Simulation summary

We ran DD-r2SCAN on S on O's site in monoclinic HfO2 (P21/c) (on the O site with 3 Hf neighbours at a mean 2.08 Å, net spin 0 μB at charge 0 and 1 μB at charge -1) (remark: the host also self-traps holes; such values missed their lab check) and found that its emission width at 0 K (hole capture at charge -1) is 0.52 eV.
When interstitial Y in diamond cubic Si (Fd-3m) (net spin 0 μB at charge +3 and 1 μB at charge +2) is calculated with HISS (remark: such values missed their lab check), the emission width at 0 K (electron capture at charge +3) is 0.11 eV and the emission width at 0 K (hole capture at charge +2) is 0.12 eV.